crystal  space group  system  method  remark  result
Mo on W's site beside O on Se's site in free-standing monolayer 2H-WSe2  -  -  HSE06 hybrid DFT  such sites, shapes and spins missed their lab check  net spin polarization N_↑ − N_↓ in the 0 charge state 0.0 Bohr magnetons; Mo–O bond length to the nearest neighbor (q = 0) 2.08 Å; Bader charge on Mo (q = 0) 1.19 e; O–W bond length to the nearest neighbor (q = 0) 2.04 Å; Bader charge on O (q = 0) -1.15 e; net spin polarization N_↑ − N_↓ in the -1 charge state 1 Bohr magnetons
Ge (Fd-3m) doped with 1.85 at.% substitutional C (8.1×10²⁰ cm⁻³)  -  regularly spaced neutral dopants, constrained to the pristine r2SCAN cell, no SO coupling, CBM assigned to the L point  HSE06 on r2SCAN geometries  this method missed its lab check; other states lie between the host-like edges; the band edge that is followed isn't the host's outermost in this method; the doped cell is a semimetal  computed bandgap shift upon doping, measured between the host-like band edges -0.200 eV
the gas-phase abstraction ScCl3 + SiH3 → ScCl2 + SiH3Cl  -  -  ωB97M-V//ωB97X-D3(BJ)  this method missed its lab check on transition metals' reaction enthalpies  reaction enthalpy ΔH_r (298 K) 24.8 kJ/mol; Gibbs free energy of reaction at 100 °C and 1 bar 28.0 kJ/mol; Gibbs free energy of reaction at 200 °C and 1 bar 29.0 kJ/mol; Gibbs free energy of reaction at 300 °C and 1 bar 30.1 kJ/mol; Gibbs free energy of reaction at 400 °C and 1 bar 31.2 kJ/mol
an isolated pair of neutral Ba and La atoms  -  lowest electronic state found, relative to the separate atoms  scalar-relativistic MP2  not checked against measurements  pair potential V(r) at r = 2.6 Å 0.444 eV; pair potential V(r) at r = 2.8 Å -0.090 eV
substitutional As on the Ni site 0.7 Å below the Ni-terminated δ-Ni2Si(100) surface  -  axis convention b < a < c, As relaxes away from the substitutional site  BEEF-vdW on rescaled rev-vdW-DF2 geometries  the same calculation in rev-vdW-DF2 missed its lab check on pure metals; reference state: a host atom moved far off its site  E_segr from a like site at 3.8 Å depth to this site (negative if exothermic) -1.79 eV
the gas-phase dissociation GaHBr⁺ → GaBr + H⁺  -  -  ωB97M-V//ωB97X-D3(BJ)  not checked against measurements  E_diss at 0 K 7.03 eV
Si  Fd-3m, #227  Si vacancy at the perfect 60° dislocation, Burgers vector 1/2⟨110⟩, line along ⟨110⟩, glide plane (111), core structure: glide set, with a 5/7 ring and its core atoms paired along the line, one defect per 15.4 Å of line  r2SCAN meta-GGA  -  V_rel in bulk (charge state 0) -21.2 Å^3
freestanding (011)-oriented Hf0.5Zr0.5O2 thin film 8 cation layers thick, cut from the ferroelectric orthorhombic Pca2_1 phase  -  polar axis along c, alternating Hf and Zr planes, 1 NH2⁻ adsorbed on the positive surface and 1 H⁺ on the negative surface per 37 Å² cell  r2SCAN+rVV10  not checked against measurements  normalised mid-film polar displacement δ/δ_bulk along the bulk displacement direction 106 %; magnitude of the in-plane relative cation–anion displacement in the middle of the slab 0.216 Å; surface-normal component of the polar displacement at mid-thickness (cations vs. anions, toward the positive face) 0.218 Å
α-cristobalite SiO2(101) with 4.9 single silanols per nm²  -  etch step (*O)2SiF2 + FNO(g) → (*O)SiF3 + *ONO (FNO breaking the Si-O back bond; once the site has reacted with 1 HF), 1.63 nm² cell  rev-vdW-DF2//r2SCAN+rVV10  not checked against measurements  binding energy of the reactant to the surface (negative if bound) -0.48 eV; energy change on forming the product from the separated reactants -0.15 eV; net energy change from non-interacting reactants to product at the preferred site among those tested -0.20 eV
am-InGaZnO4  -  O atom (bonded to 1 In, 1 Ga and 2 Zn; 2.76 Å from the defect) at an O vacancy (charge 0; the missing O was bonded to 2 In and 2 Ga; nearest metals In at 1.6 Å, Ga at 2.0 Å, Ga at 2.4 Å, In at 2.6 Å and Zn at 2.9 Å)  r2SCAN meta-GGA  such values missed their lab check; a learned potential made the glass  NQCC C_Q for ¹⁷O -1.68 MHz; quadrupolar asymmetry parameter η_Q 0.34
gas-phase silylation Si(CH3)3(N(CH3)2) + Si2H6 → CH3Si(CH3)2SiH3 + SiH3N(CH3)2  -  -  r2SCAN-D4//ωB97X-D3(BJ)  not checked against measurements  reaction enthalpy ΔH_r (298 K) 16.0 kJ/mol
Ga(tBu)3 adsorbed on hydroxylated α-Al2O3(0001), with 15.3 bridging OH per nm²  -  associative (non-dissociative) adsorption at 0.73 nm⁻²  rev-vdW-DF2//r2SCAN+rVV10  not checked against measurements  adsorption energy (negative if bound) -0.79 eV
rutile cell of 8 TiO2 formula units with 2 Ti replaced with Sc and 1 O atom removed  -  energetically most favorable arrangement found, (110) epilayer strained to match SnO2, Cm space group, axes of the rutile parent cell with a ≤ b, single-domain fixed-cell response at 0 K  DFT (PBEsol)  the same calculation in r2SCAN+rVV10 missed its lab check; for one orientation of the dopants; the cell is polar, so this may be a frozen ferroelectric's response; undoped rutile TiO2 comes out much too soft  mean static dielectric constant ε_0 58.2; static out-of-plane permittivity 30.0; static dielectric constant along a 44.0; b-axis static k value 45.7; static dielectric constant along c 84.8
SiCl3CH2CHCH2_ads → SiCl2CH2CHCH2_ads + Cl_ads on silicon-terminated CoSi2(111)  -  -  rev-vdW-DF2  this method missed its lab check  intrinsic activation energy of the surface step, from the adsorbed reactant 0.95 eV; apparent activation energy relative to the gas-phase reactant 0.29 eV
nitrogen substituting for oxygen in amorphous indium gallium oxide with In:Ga = 1:1  -  at an O site with original Ga–O bonds of 1.82 and 2.01 Å and In–O bonds of 2.16 and 2.20 Å, E_F at the CBM, referenced to ½N2 and ½O2  HSE06 hybrid DFT  a learned potential made the glass; not checked against measurements, and a related check on crystals missed; one site in one model  defect formation energy E^f[X^q] for q = +1 4.37 eV
TiNI3* + H* -> TiNI2* + HI* on N/Ti-terminated TiN (100)  -  -  harmonic transition-state theory on rev-vdW-DF2  this method missed its lab check on barriers  log10 of the forward rate constant in s⁻¹ at 200 °C, per site at unit coverages -1.5; log10 of the forward rate constant in s⁻¹ at 300 °C, per site at unit coverages 1.1; log10 of the forward rate constant in s⁻¹ at 400 °C, per site at unit coverages 3.0; log10 of the reverse rate constant in s⁻¹ at 300 °C, per site at unit coverages 11.9
Rh  Fm-3m, #225  randomly placed Si atoms on Rh sites, defect-to-lattice-site ratio 2.9:100, frozen ions, orientationally averaged  LDA + Kubo-Greenwood on PBEsol geometries  not checked against measurements  residual (zero-temperature) resistivity 10.3 μΩ cm; specific residual resistivity of the defects ρ_0/c 3.6 μΩ cm per % of sites
amorphous Si3N4 with 4.3 NH2 and 4.3 NH per 100 Å² of surface  -  inhibitor layer of pinacolborane (bound by HBpin + H* → BC6H12O2* + H2), cell footprint 1.16 nm²  optB88-vdW//r2SCAN+rVV10  r2SCAN+rVV10 missed its lab check on layers' densities and losses; one patch of a glass that a learned potential made; the slab has a lower form  coverage-dependent reaction energy per added molecule (0 to 0.9 molecules per nm²) -1.36 eV; coverage-dependent reaction energy per added molecule (0.9 to 1.7 molecules per nm²) -1.39 eV; coverage-dependent reaction energy per added molecule (1.7 to 2.6 molecules per nm²) -0.89 eV
gaseous SiHI  -  name: iodosilylene  binary-encounter-Bethe (BEB) theory on Hartree-Fock orbitals with an ωB97M-V threshold  not checked against measurements  total ionisation cross section σ_ion for 70 eV electrons 9.35 Å²; total ionisation cross section σ_ion for 100 eV electrons 8.44 Å²; total ionisation cross section σ_ion for 200 eV electrons 6.01 Å²; total ionisation cross section σ_ion for 500 eV electrons 3.25 Å²; total ionisation cross section σ_ion for 1000 eV electrons 1.90 Å²
2D SnS (monolayer, SnS prototype)  -  biaxially strained by +1%, initialized in a polar state and then relaxed  PBEsol with spin-orbit coupling  not checked against measurements  valence band maximum relative to the vacuum above (at 0.80 of the way from Γ to X) -4.544 eV; E_C − E_vac,top at 0.80 of the Γ→Y path -3.299 eV
conversion of adsorbed Mo(C2H5)I3 and adsorbed hydrogen into adsorbed MoI3 and adsorbed C2H6 on Mo(110)  -  -  harmonic transition-state theory on optB88-vdW//rev-vdW-DF2  the same calculation in rev-vdW-DF2 missed its lab check on barriers; a bond is so stretched that an adsorbate may be little more than its pieces; further bonds break past the saddle  log10 of the reverse rate constant in s⁻¹ at 300 °C, per site at unit coverages 5.7
CH3C(CH)NC(a) → CH3CCH(a) + CN(a), NiSi(111), Ni/Si termination  -  -  harmonic transition-state theory on r2SCAN+rVV10//rev-vdW-DF2  the same calculation in rev-vdW-DF2 missed its lab check on barriers  log10 of the reverse rate constant in s⁻¹ at 300 °C, per site at unit coverages 0.8
reaction 20 CoSi2(s) + Co(iPr-dad)2(g) → Si3N4(s) + 21 CoSi(s) + 16 SiC(s) + 16 H2(g)  -  iPr-dad: 1,4-diisopropyl-1,4-diazabutadiene  optB88-vdW//rev-vdW-DF2  this method missed its lab check, putting depositions too far uphill  reaction energy (electronic) -12.04 eV; free energy change of the reaction at 200 °C, 1 bar of each gas -22.54 eV; free energy change of the reaction at 300 °C, 1 bar of each gas -24.02 eV; free energy change of the reaction at 400 °C, 1 bar of each gas -25.49 eV
(43-71) twin in WC-type TaN  -  -  r2SCAN meta-GGA  not checked against measurements  single-crystal cleavage work parallel to the boundary planes 6.76 J m⁻²
gas-phase reaction SiCl(CH3)3 + B(OH)(OSiH3)2 → Si(CH3)3(OB(OSiH3)2) + HCl  -  second reactant: a molecular model of boron's hydroxyl; surface modeled: silica  PW6B95-D3(BJ)//ωB97X-D3(BJ)  not checked against measurements  reaction enthalpy ΔH_r (298 K) -3.3 kJ/mol
HfSi2  Cmcm  Hf on Si's site paired with one Si vacancy  RPBE + transition-state theory with r2SCAN vibrations  the same calculation in r2SCAN missed its lab check on diffusion in compounds  log10 of the defect diffusion coefficient along the a axis in cm²/s at 300 °C -13.5
Bi2Pt3S2  I213, #199  r2SCAN-relaxed structure  r2SCAN meta-GGA  -  ρλ at constant λ 36.0 ×10⁻¹⁶ Ω m²
regular Si-Si bond with added F near the interface of Si4O5N2 on Si(001)  -  z = 1.0 Å into Si, with z = 0 at interface 1  r2SCAN meta-GGA  one site in one model; shallow levels aren't counted; the defect moves or rebonds away from this site  charge state of lowest formation energy with E_F at the silicon valence band edge 1 e; q(E_F = E_C), Si 0.00 e
Ta  Im-3m, #229  Mn on Ta's site at the 1/2⟨111⟩ edge dislocation, slip vector 1/2⟨111⟩ on (110), line sense along ⟨112⟩, one defect per 8.0 Å of dislocation length  DFT (PBEsol)  the same calculation in r2SCAN missed its lab check  defect–dislocation binding energy, positive for attraction 0.73 eV
H3O⁺-mediated Si–O bond hydrolysis in Si(OH)2F–OSi(OH)3 (SiO2 cluster model) in aqueous solution  -  associative attack at 1 molar etchant, with 3 more water molecules included explicitly  ωB97M-V/C-PCM//B3LYP-D4  this method missed its lab check; in ωB97M-V/SMD it lies below a neighboring minimum, so is no barrier from that side; probably too high, as the hydronium must stay beside the bond  ΔG of TS2 vs. separated reactants (H transfer, 25 °C) 70.8 kJ/mol; Gibbs free energy of TS3 (H transfer) relative to the separated reactants at 25 °C 83.5 kJ/mol; ΔG(isolated reactants → Si–O cleavage TS4) at 25 °C 75.0 kJ/mol
N5Ta4  I4/m, #87  interstitial silicon diffusion  RPBE on r2SCAN geometries  not checked against measurements  barrier to long-range 3D migration 4.28 eV; formation energy of the highest transition state for Si migration, referenced to bulk Si 7.13 eV
polar α-In2Se3-type monolayer In2Te3 covered with a monolayer of BN  -  √3×√3 on 1×1 cells, rotated by 30°, the polar layer strained to fit, the polar layer's dipole away from BN, which lies on its sixfold side  optB86b-vdW  not checked against measurements  valence band edge referenced to the upper vacuum level -5.376 eV; conduction band minimum relative to the top vacuum level -4.734 eV